DFT results

| Compound | Space group | System | Functional | Result |
|---|---|---|---|---|
| barium lanthanum titanium oxide (BaLaTiO<sub>4</sub>) | P4/nmm | - | r²SCAN | formation energy -3.34 eV/atom |
| Ti3Ta6C7Br2 | P3m1 | no spin | r2SCAN+rVV10 | formation energy -0.91 eV/atom |
| calcium tin chloride (CaSnCl<sub>4</sub>) | C2/m | - | HSE06+D3 | volume 28.0 Å³/atom |
| potassium molybdenum oxide (KMoO<sub>3</sub>) | Pm-3m | - | HSE06 | magnetic moment 0.03 μB/atom |